{"compound": "amorphous InGaZnO4 quenched at 3 K/ps", "system": "O atom (bonded to 1 In, 1 Ga and 1 Zn; 3.30 Å from the defect) at an O vacancy with one H 2.1 Å away (charge -1; as H on metal; the missing O was bonded to 2 In, 1 Ga and 1 Zn; the metals nearest to the vacant site are In at 1.3 Å, In at 2.1 Å, Ga at 2.3 Å, Zn at 2.7 Å and Ga at 3.4 Å)", "method": "LAK on r2SCAN geometries", "remark": "such values missed their lab check; a learned potential made the glass; metals trap two of the electrons, and in HSE06 such forms are almost never as stable as charge +1", "¹⁷O quadrupolar coupling constant C_Q [MHz]": 4.11}
{"compound": "a-In–Ga–Zn–O with cation ratio In:Ga:Zn = 1:3:6", "system": "O atom (bonded to 2 In and 2 Zn; 3.49 Å from the defect) at an O vacancy with one H 2.9 Å away (charge -1; as H on metal; the missing O was bonded to 1 Ga and 3 Zn; the metals nearest to the vacant site are Zn at 1.7 Å, Ga at 1.7 Å, Zn at 1.7 Å, Zn at 2.6 Å and Zn at 2.9 Å)", "method": "LAK on r2SCAN geometries", "remark": "such values missed their lab check; a learned potential made the glass; metals trap two of the electrons, and in HSE06 such forms are almost never as stable as charge +1", "¹⁷O quadrupolar coupling constant C_Q [MHz]": -1.97}
{"compound": "amorphous ternary oxide containing indium and zinc in a mole ratio of 2 to 1", "system": "O atom (bonded to 2 In and 2 Zn; 3.70 Å from the defect) at interstitial H (charge +1; as a hydroxyl; nearest metals Zn at 2.4 Å, Zn at 2.5 Å, In at 2.6 Å, Zn at 2.6 Å and Zn at 3.0 Å)", "method": "HSE06 on r2SCAN geometries", "remark": "such values missed their lab check; a learned potential made the glass", "¹⁷O quadrupolar coupling constant C_Q [MHz]": -3.07}
{"compound": "amorphous ternary oxide containing indium and gallium in a mole ratio of 1 to 5", "system": "O atom (bonded to 1 In and 2 Ga; 3.73 Å from the defect) at interstitial H (charge -1; as a hydroxyl; nearest metals Ga at 2.3 Å, Ga at 2.7 Å, Ga at 2.7 Å, Ga at 2.7 Å and In at 2.8 Å)", "method": "DFT (r2SCAN)", "remark": "such values missed their lab check; a learned potential made the glass; metals trap two of the electrons, and in HSE06 such forms are almost never as stable as charge +1; includes a lasting rearrangement of the glass; the sign means little, as η is near 1", "¹⁷O quadrupolar coupling constant C_Q [MHz]": -4.48, "η (EFG)": 0.93}
{"compound": "amorphous ternary oxide containing indium and gallium in a mole ratio of 1 to 1", "system": "O atom (bonded to 3 In and 1 Ga; 2.65 Å from the defect) at an O vacancy (charge 0; the missing O was bonded to 3 In and 1 Ga; nearest metals In at 1.7 Å, Ga at 1.8 Å, In at 2.2 Å, In at 2.6 Å and Ga at 3.0 Å)", "method": "DFT (r2SCAN)", "remark": "such values missed their lab check; a learned potential made the glass", "¹⁷O quadrupolar coupling constant C_Q [MHz]": 2.33, "η (EFG)": 0.84}
{"compound": "amorphous ternary oxide containing indium and gallium in a mole ratio of 2 to 1", "system": "O atom (bonded to 2 In and 2 Ga; 3.93 Å from the defect) at interstitial H (charge -1; as a hydroxyl; nearest metals Ga at 2.3 Å, Ga at 2.4 Å, In at 2.6 Å, In at 2.8 Å and Ga at 3.0 Å)", "method": "HSE06 on r2SCAN geometries", "remark": "such values missed their lab check; a learned potential made the glass; it may ionize in a larger cell; metals trap two of the electrons, and in HSE06 such forms are almost never as stable as charge +1; includes a lasting rearrangement of the glass; the sign means little, as η is near 1", "¹⁷O quadrupolar coupling constant C_Q [MHz]": -1.94}
{"compound": "amorphous ternary oxide containing gallium and zinc in a mole ratio of 1 to 2", "system": "O atom (bonded to 4 Zn; 2.81 Å from the defect) at an O vacancy (charge 0; the missing O was bonded to 1 Ga and 3 Zn; nearest metals Zn at 1.4 Å, Ga at 1.7 Å, Zn at 1.9 Å, Zn at 2.4 Å and Zn at 3.4 Å)", "method": "HSE06 on r2SCAN geometries", "remark": "such values missed their lab check; a learned potential made the glass", "¹⁷O quadrupolar coupling constant C_Q [MHz]": -1.77}
{"compound": "amorphous In-Ga-Zn oxide (In:Ga:Zn = 1:3:2)", "system": "O atom (bonded to 1 Ga and 2 Zn; 3.18 Å from the defect) at an O vacancy with one H 3.8 Å away (charge -1; as H on metal; the missing O was bonded to 3 Ga; the metals nearest to the vacant site are Ga at 1.4 Å, In at 2.1 Å, Zn at 2.4 Å, Ga at 3.3 Å and Ga at 3.4 Å)", "method": "DFT (r2SCAN)", "remark": "such values missed their lab check; a learned potential made the glass; metals trap two of the electrons, and in HSE06 such forms are almost never as stable as charge +1", "¹⁷O quadrupolar coupling constant C_Q [MHz]": 5.78, "η (EFG)": 0.54}
{"compound": "a-In–Ga–Zn–O with cation ratio In:Ga:Zn = 1:2:1", "system": "O atom (bonded to 2 Ga and 1 Zn at 1.83 to 1.94 Å), quenched, defect-free, sample ID 8", "method": "HSE06 on r2SCAN geometries", "remark": "such values missed their lab check; a learned potential made the glass", "¹⁷O quadrupolar coupling constant C_Q [MHz]": 5.49}
{"compound": "amorphous In-Ga-Zn oxide (In:Ga:Zn = 1:1:4)", "system": "O atom (bonded to 1 In, 1 Ga and 2 Zn; 3.02 Å from the defect) at an O vacancy with one H 2.1 Å away (charge -1; as H on metal; the missing O was bonded to 1 Ga and 2 Zn; the metals nearest to the vacant site are Ga at 1.5 Å, Zn at 1.6 Å, Zn at 1.9 Å, Ga at 3.3 Å and Zn at 3.4 Å)", "method": "LAK on r2SCAN geometries", "remark": "such values missed their lab check; a learned potential made the glass; it may ionize in a larger cell; metals trap two of the electrons, and in HSE06 such forms are almost never as stable as charge +1", "¹⁷O quadrupolar coupling constant C_Q [MHz]": -1.84}
{"compound": "a-In–Ga–Zn–O with cation ratio In:Ga:Zn = 10:1:1", "system": "O atom (bonded to 3 In; 3.32 Å from the defect) at an O vacancy holding one H (charge +1; as H on metal; the missing O was bonded to 3 In and 1 Zn; nearest metals In at 2.2 Å, In at 2.3 Å, Zn at 2.7 Å, In at 2.7 Å and Zn at 3.6 Å)", "method": "LAK on r2SCAN geometries", "remark": "such values missed their lab check; a learned potential made the glass", "¹⁷O quadrupolar coupling constant C_Q [MHz]": 2.87}
{"compound": "amorphous ternary oxide containing indium and zinc in a mole ratio of 5 to 1", "system": "O atom (neighbours In at 2.12 Å (which has 6 O), In at 2.17 Å (5 O), In at 2.17 Å (5 O), In at 2.43 Å (6 O); 3.64 Å from the defect) at an O vacancy holding one H (charge +1; as H on metal; the missing O was bonded to 3 In; nearest metals In at 1.9 Å, In at 2.0 Å, In at 2.1 Å, Zn at 3.5 Å and In at 3.5 Å)", "method": "DFT (r2SCAN)", "remark": "such values missed their lab check; a learned potential made the glass", "¹⁷O quadrupolar coupling constant C_Q [MHz]": 2.97, "η (EFG)": 0.72}
{"compound": "amorphous ternary oxide containing gallium and zinc in a mole ratio of 5 to 1", "system": "O atom (bonded to 2 Ga and 1 Zn; 3.72 Å from the defect) at an O vacancy holding two H (charge +2; as one H on metal and a hydroxyl; the missing O was bonded to 3 Ga; nearest metals Ga at 1.8 Å, Ga at 2.0 Å, Ga at 2.2 Å, Ga at 3.1 Å and Zn at 3.6 Å)", "method": "DFT (r2SCAN)", "remark": "such values missed their lab check; a learned potential made the glass", "¹⁷O quadrupolar coupling constant C_Q [MHz]": 5.70, "η (EFG)": 0.26}
{"compound": "amorphous ternary oxide containing gallium and zinc in a mole ratio of 1 to 1", "system": "O atom (bonded to 1 Ga and 2 Zn; 3.73 Å from the defect) at an O vacancy (charge 0; the missing O was bonded to 1 Ga and 3 Zn; nearest metals Zn at 1.5 Å, Zn at 1.6 Å, Zn at 1.9 Å, Ga at 1.9 Å and Zn at 3.7 Å)", "method": "LAK on r2SCAN geometries", "remark": "such values missed their lab check; a learned potential made the glass", "¹⁷O quadrupolar coupling constant C_Q [MHz]": 5.54}
{"compound": "a-In–Ga–Zn–O with cation ratio In:Ga:Zn = 2:3:1", "system": "O atom (bonded to 2 Ga and 1 Zn; 2.66 Å from the defect) at an O vacancy with one H 2.0 Å away (charge -1; as H on metal; the missing O was bonded to 1 In and 2 Ga; the metals nearest to the vacant site are In at 1.5 Å, Ga at 2.0 Å, Ga at 2.6 Å, Zn at 3.3 Å and Ga at 3.4 Å)", "method": "DFT (r2SCAN)", "remark": "such values missed their lab check; a learned potential made the glass; it may ionize in a larger cell; metals trap two of the electrons, and in HSE06 such forms are almost never as stable as charge +1", "¹⁷O quadrupolar coupling constant C_Q [MHz]": 5.58, "η (EFG)": 0.44}
{"compound": "amorphous In-Zn oxide (In:Zn = 1:1)", "system": "O atom (bonded to 2 In and 2 Zn; 3.30 Å from the defect) at an O vacancy (charge +2; the missing O was bonded to 4 In; nearest metals In at 2.6 Å, In at 2.7 Å, In at 2.7 Å, In at 2.8 Å and Zn at 3.4 Å)", "method": "DFT (r2SCAN)", "remark": "such values missed their lab check; a learned potential made the glass; includes a lasting rearrangement of the glass", "¹⁷O quadrupolar coupling constant C_Q [MHz]": -4.08, "η (EFG)": 0.39}